First-principles data

formula & space group & system & functional & substitution energy [eV] \\
\hline
Co3PdN & Pm-3m & Cu substituting for Pd, 1 in 8 & DFT (r2SCAN) & 0.32 \\